the gas-phase dissociation GeF4(PMe3) → GeF3(PMe3) + F was studied in B2GP-PLYP-D3(BJ)//ωB97X-D3(BJ) (remark: not checked against measurements), where its dissociation energy at 0 K equals 5.23 eV. the gas-phase dissociation SnCl2(OtBu) → SnCl(OtBu) + Cl was studied in B2GP-PLYP-D3(BJ)//ωB97X-D3(BJ) (remark: not checked against measurements), where its dissociation energy at 0 K equals 1.74 eV. the gas-phase dissociation Ru(C4H6)(CO)2 → Ru(CO)2 + 1,3-C4H6 (ligand: butadiene) was studied in PBE0-D3(BJ)//ωB97X-D3(BJ) (remark: not checked against measurements), where its dissociation energy at 0 K equals 2.72 eV. Within ωB97M-V//ωB97X-D3(BJ), the gas-phase dissociation MoO2Cl(NEt2) → MoO2(NEt2) + Cl (remark: not checked against measurements) is found to have a dissociation energy at 0 K of 4.27 eV. Within r2SCAN-D4//ωB97X-D3(BJ), the splitting of a free HfFCl2 molecule into neutral HfCl2 and F fragments (remark: not checked against measurements) is found to have a dissociation energy at 0 K of 7.02 eV. Within ωB97M-V//ωB97X-D3(BJ), the gas-phase dissociation Rh(MeCp)(C2H4) → Rh(C2H4) + MeCp (remark: not checked against measurements) is found to have a dissociation energy at 0 K of 3.13 eV. Within PBE0-D3(BJ)//ωB97X-D3(BJ), the splitting of a free FeH(CO)3 molecule into neutral Fe(CO)3 and H fragments (remark: not checked against measurements) is found to have a dissociation energy at 0 K of 2.51 eV. Within PBE0-D3(BJ)//ωB97X-D3(BJ), the splitting of a free AlCl(NCO) molecule into neutral Al(NCO) and Cl fragments (remark: not checked against measurements) is found to have a dissociation energy at 0 K of 3.17 eV. the gas-phase dissociation HfCp2(OH)2 → HfCp(OH)2 + Cp was studied in r2SCAN-D4//ωB97X-D3(BJ) (remark: not checked against measurements), where its dissociation energy at 0 K equals 3.51 eV. the gas-phase dissociation Hguan → CH3CHNHC(N(CH3)2)NCH(CH3)2 + CH3 (parent molecule: N,N'-diisopropyl-N'',N''-dimethylguanidine) was studied in ωB97M-V//ωB97X-D3(BJ) (remark: not checked against measurements), where its dissociation energy at 0 K equals 3.51 eV. the gas-phase dissociation Ti(NH2)2(NMe2) → Ti(NH2)2 + NMe2 was studied in PBE0-D3(BJ)//ωB97X-D3(BJ) (remark: not checked against measurements), where its dissociation energy at 0 K equals 3.49 eV. the gas-phase dissociation SiEt(NMe2)3 → SiEt(NMe2)2 + NMe2 was studied in ωB97M-V//ωB97X-D3(BJ) (remark: not checked against measurements), where its dissociation energy at 0 K equals 4.24 eV. Within CCSD(T)//ωB97X-D3(BJ), the splitting of a free ZrHF3 molecule into neutral ZrHF2 and F fragments (remark: not checked against measurements) is found to have a dissociation energy at 0 K of 6.88 eV. Within PBE0-D3(BJ)//ωB97X-D3(BJ), the gas-phase dissociation GaMe2(PH3) → GaMe2 + PH3 (remark: not checked against measurements) is found to have a dissociation energy at 0 K of 0.36 eV. Within ωB97M-V//ωB97X-D3(BJ), MnH(CO)(g) dissociating to MnH(g) and CO(g) (remark: not checked against measurements; a ground state's spin is unsure) is found to have a dissociation energy at 0 K of 0.70 eV. the gas-phase dissociation ScCl2(OMe) → ScCl2 + OCH3 was studied in r2SCAN-D4//ωB97X-D3(BJ) (remark: not checked against measurements), where its dissociation energy at 0 K equals 4.99 eV.